Formula & Symmetry & Case & Method & Remark & Result & expt. \\
\hline
Ru_i in amorphous ZrO2 & - & average of the lowest-energy sites of the cells & DD-PBE0 on r2SCAN geometries & not checked against measurements; a learned potential made the glass & transition level above valence band (+4/+3) 2.12 eV; transition level above valence band (+3/+2) 2.75 eV; transition level above valence band (+2/+1) 3.65 eV; transition level above valence band (+1/0) 3.89 eV; transition level above valence band (0/-1) 4.65 eV & - \\
a-GaZnO (Ga:Zn = 1:2) & - & Zn atom (bonded to 4 O; 3.13 Å from the defect) at interstitial H (charge +1; as a hydroxyl; nearest metals Zn at 2.3 Å, Ga at 2.4 Å, Ga at 2.8 Å, Zn at 3.0 Å and Zn at 3.1 Å) & HSE06 on r2SCAN geometries & such values missed their lab check; a learned potential made the glass; includes a lasting rearrangement of the glass & quadrupole coupling C_Q of ⁶⁷Zn -23.8 MHz & - \\
neutral H atom interacting with a neutral Na atom in vacuum & - & lab energies for Na on stationary H, classical scattering off the repulsive wall of the lowest electronic state found & scalar-relativistic r2SCAN & not checked against measurements & nuclear stopping cross section (at 2381 eV) 89.4 eV Å²; nuclear stopping cross section (at 7142 eV) 106 eV Å²; nuclear stopping cross section (at 23807 eV) 101 eV Å² & - \\
β-Si3N4(0001) slab terminated by 6.0 NH2 and 6.0 NH per square nanometer of surface & - & Cl atom (bonded to Si; Cl-Si 2.04 Å; one of 4 alike) of intact adsorbed Si2Cl6, surface coverage 0.67 nm⁻² & PBEsol ΔSCF on r2SCAN+rVV10 geometries & not checked against measurements & core-level Cl 2p3/2 binding-energy shift (relative to Cl bonded to Si in gaseous Si2Cl6) -2.52 eV & - \\
rhodium & - & - & DFT (PBEsol) & - & lattice constant a 3.780 Å & a = 3.79 Å (fcc, 298 K) \\
Ni(111) with adsorbed CCHCHCHCO & - & - & rev-vdW-DF2 & this method missed its lab check & formation energy (against CH4(g), H2O(g) and H2(g)) 5.70 eV & - \\
gas-phase reaction e + WOCl4(OH2) → WOCl3(OH2) + Cl⁺ + 2e & - & - & B2GP-PLYP-D3(BJ)//ωB97X-D3(BJ) & not checked against measurements & thermochemical threshold energy at 0 K 15.62 eV & - \\
second intermediate in the aqueous oxidation of the Ge-Si bond of GeHF2-SiH3 (a cluster model of SiGe) by HO2⁻ & - & 3 further explicit waters, etchant at 1 mol/L, multistep oxidation; at this point: with the bond broken and nothing in its place & ωB97M-V/SMD//B3LYP-D4 & - & intrinsic atomic orbital charge on the central Ge 0.58 e; intrinsic atomic orbital charge on the leaving Si 1.01 e & - \\
otherwise hydrogen-terminated Ge(110) surface & - & band of the symmetric Si-H stretch of SiH3 bonded to Ge (one mode per cell) at the reacting site before the step SiH3* → SiH* + H2(g) (at two bonded surface atoms (Ge-SiH3 and Ge-H)), A_cell = 1.4 nm² & DFT (PBEsol) & - & harmonic wavenumber 2124 cm-1 & - \\
the reaction Mo(CH3C(O)CHC(CH2)O)* → Mo* + CH3C(O)CHC(CH2)O* on Mo(321) & - & - & optB88-vdW//rev-vdW-DF2 & this method puts whole depositions too far uphill & reaction energy (each species adsorbed separately) -0.06 eV & - \\
AsCl⁻ formation by electron attachment to gas-phase AsFCl with loss of a neutral fluorine atom & - & - & r2SCAN-D4//ωB97X-D3(BJ) & not checked against measurements & thermochemical threshold energy at 0 K 3.16 eV & - \\
ZrO2/SiO2/Si(001) & - & O atom (bonded to 3 Zr at 2.04 to 2.18 Å; 1.3 Å into the amorphous ZrO2 from the SiO2/ZrO2 interface nearest the channel's lower face) in a stack & hybrid DFT (HSE06) & one small model of the interface & intrinsic-atomic-orbital (IAO) charge of O (ground state) -0.81 e & - \\
gaseous Si(OSiH3) & - & name: (siloxo)silicon & ωB97M-V//ωB97X-D3(BJ) & - & Si 3p share of the extra electron's orbital in the relaxed anion 92 %; O 2p share of the extra electron's orbital in the relaxed anion 6 %; root-mean-square radius of the extra electron's orbital in the relaxed anion 2.1 Å & - \\
CH3-terminated amorphous SiO2 (4.1 Si-CH3 nm⁻²) & - & N atom (in a molecule with no bond to the surface; bonded to 2 H and C) of intact adsorbed aniline, surface coverage 0.69 nm⁻² & r2SCAN ΔSCF on r2SCAN+rVV10 geometries & its lab check passed, but had no case like this; one small patch, and a learned potential made the glass & core-level N 1s binding energy (from the vacuum level of the adsorbate-free surface, calibrated to one measured line) 403.64 eV & - \\
HfO2 (polar orthorhombic Pca2₁) doped with Sr on 3.12% of the cation sublattice and charge-balanced by vacancies on 1.56% of O sites & - & cell and ions relaxed to zero stress, single Hf31SrO63 SQS cell, single-domain state, 1 along the long axis, 3 along P measured from the fluorite phase & hybrid DFT (HSE06) & not checked against measurements & piezoelectric constant e33 -1.27 C/m²; piezoelectric constant e31 -1.77 C/m²; piezoelectric constant e32 -1.49 C/m²; piezoelectric constant e15 -0.32 C/m²; piezoelectric constant e24 0.45 C/m² & - \\
gaseous VCl2 & - & name: vanadium dichloride & ωB97M-V//ωB97X-D3(BJ) & - & V 3d share of the extra electron's orbital in the relaxed anion 88 %; Cl 3p share of the extra electron's orbital in the relaxed anion 10 %; root-mean-square radius of the extra electron's orbital in the relaxed anion 1.2 Å & - \\
layer of surface-bound Zr atoms on (021)-oriented ZrSi2 with silicon termination (unit cell with c < a < b) & - & lateral cell area: 0.92 nm² & rev-vdW-DF2 & not checked against measurements; at best metastable in rev-vdW-DF2; lies above a mixture of thinner and denser layers in rev-vdW-DF2 & mean formation energy per adsorbate (2.2 per nm², against Zr(s)) -0.24 eV & - \\
gaseous TiEtCl & - & name: chloro(ethyl)titanium & ωB97X-D3(BJ) & - & Hirshfeld charge on the Ti atom 0.41 e; Hirshfeld charge on the ethyl ligand -0.12 e; Hirshfeld charge on the Cl atom -0.29 e; Hirshfeld spin population on the Ti atom 1.92; Hirshfeld spin population on the ethyl ligand 0.06; Hirshfeld spin population on the Cl atom 0.02 & - \\
gaseous GaCl(OH) & - & name: chloro(hydroxo)gallium & binary-encounter-Bethe (BEB) theory on Hartree-Fock orbitals with an ωB97M-V threshold & not checked against measurements & total electron-impact ionization cross section at 10 eV 0.0798 Å²; total electron-impact ionization cross section at 12 eV 0.259 Å²; total electron-impact ionization cross section at 15 eV 1.06 Å²; total electron-impact ionization cross section at 20 eV 2.81 Å²; total electron-impact ionization cross section at 30 eV 5.13 Å²; total electron-impact ionization cross section at 50 eV 7.12 Å² & - \\
SiI2N(CH3)2* → N(CH3)2* + SiI2* on the Si-terminated C49-TiSi2(021) surface (a < c < b) & - & - & rev-vdW-DF2 & this method missed its lab check; the saddle has no imaginary mode on a rigid slab; further bonds break past the saddle & activation barrier from the adsorbed reactant 0.40 eV & - \\
the gas-phase reaction TiCl3(StBu) → TiCl3 + StBu & - & - & PBE0-D3(BJ) & - & Ti-S distance to the leaving ligand in the reactant 2.227 Å; total Wiberg-Mayer bond order to the leaving ligand 1.24; relaxed force constant of the bond that breaks 226 N/m; Bader charge on the leaving ligand in the reactant -0.33 e; electronic dissociation energy to unrelaxed fragments 296 kJ/mol & - \\
a-InZnO (In:Zn = 2:1) & - & In atom (bonded to 5 O; 3.90 Å from the defect) at an O vacancy holding two H (charge +2; as one H on metal and a hydroxyl; the missing O was bonded to 4 In; nearest metals In at 2.1 Å, In at 2.2 Å, In at 2.7 Å, In at 3.1 Å and In at 3.5 Å) & LAK on r2SCAN geometries & such values missed their lab check, which had only other elements; a learned potential made the glass & quadrupole coupling C_Q of ¹¹⁵In -125 MHz & - \\
loss of Cl⁺ from gas-phase CoF2Cl⁺ leaving neutral CoF2 & - & - & ωB97M-V//ωB97X-D3(BJ) & not checked against measurements; a ground state's spin is unsure & dissociation energy at 0 K 2.96 eV & - \\
isolated slab with 8 metal-atom layers built from bulk P21/c Hf0.5Zr0.5O2 in the (-101) orientation & - & alternating Hf and Zr planes, 1×2 supercell, clean surfaces & r2SCAN+rVV10 & not checked against measurements & spacing between cation layers 1 and 2 (counted from the surface, mean of both faces) 1.732 Å; spacing between cation layers 2 and 3 (counted from the surface, mean of both faces) 1.860 Å; spacing between cation layers 3 and 4 (counted from the surface, mean of both faces) 2.009 Å; spacing between cation layers 4 and 5 (counted from the surface, mean of both faces) 1.902 Å & - \\
silicon & - & Ge-Si pair (Ge_Si–Si_i), charge -1, spin 1/2, about Cs symmetry, nucleus: Si with 4 Si at 2.35 to 2.36 Å, 4.33 Å from the atom with the most spin, mean of 2 alike & r2SCAN on HSE06 geometries & probably depends on the cell's size; sensitive to the k-mesh & net spin on the atom (in its Voronoi cell) 0.027 electrons & - \\
La4Al5Br2 & Cmmm, no. 65 & relaxed using the r2SCAN functional, c the shortest axis and b the longest & r2SCAN + Boltzmann transport with a constant relaxation time & this method missed its lab check on Hall coefficients for a constant mean free path; so anisotropic that a polycrystal's value can lie far from the mean & ordinary weak-field Hall coefficient at 295 K (negative if electron-like) (field along a) -14.0 ×10⁻¹⁰ m³/C; ordinary weak-field Hall coefficient at 295 K (negative if electron-like) (field along b) -14.2 ×10⁻¹⁰ m³/C; ordinary weak-field Hall coefficient at 295 K (negative if electron-like) (field along c) -7.80 ×10⁻¹⁰ m³/C; ordinary weak-field Hall coefficient at 295 K (negative if electron-like) (averaged over directions) -12.0 ×10⁻¹⁰ m³/C & - \\
the gas-phase dissociation SiCl3(OSiMe3) → SiCl2(OSiMe3) + Cl & - & - & B2GP-PLYP-D3(BJ)//ωB97X-D3(BJ) & not checked against measurements & bond dissociation energy at 0 K 4.75 eV & - \\
gas-phase reaction Sn(OtBu)4 + HF → SnF(OtBu)3 + tBuOH & - & - & r2SCAN-D4//PBE0-D3(BJ) & not checked against measurements & reaction enthalpy at 298 K -30.0 kJ/mol & - \\
bare W(110) surface & - & reaction SiMe3(OMe) → SiMe3* + OMe* (SiMe3(OMe) = methoxytrimethylsilane), slab cell with a surface area of 1.13 nm² & rev-vdW-DF2//r2SCAN+rVV10 & not checked against measurements & reaction energy (from the separated reactants to the adsorbed products, with the surface annealed) -1.83 eV & - \\
SrIrIn2 & Cmcm & r2SCAN structure, axes a < c < b & hybrid DFT (HSE06) & - & ballistic conductance per area (across the (111) plane) 0.489 ×10¹⁵ S/m² & - \\
the reaction CoCp(CO)2(g) + 6 SiH2Cl2(g) → CoSi2(s) + 4 SiHCl3(g) + 5/2 C2H2(g) + 2 CO(g) + 4 H2(g) & - & - & ωB97M(2) with measured sublimation enthalpies and rev-vdW-DF2's formation energy of the solid & the same calculation in ωB97M-V missed its lab check & reaction enthalpy at 298 K 5.70 eV & - \\
Ru(10-15) with adsorbed CH2CHC(C)O & - & - & r2SCAN+rVV10//rev-vdW-DF2 & the same calculation in rev-vdW-DF2 missed its lab check & formation energy (against CH4(g), H2O(g) and H2(g)) 3.15 eV & - \\